{"formula": "BaSr3Ti4O12", "sg": "P4/mmm, tetragonal", "xc": "r2SCAN meta-GGA", "remark": "no self-trapped carrier was found", "electron self-trapping energy [eV]": 0.00}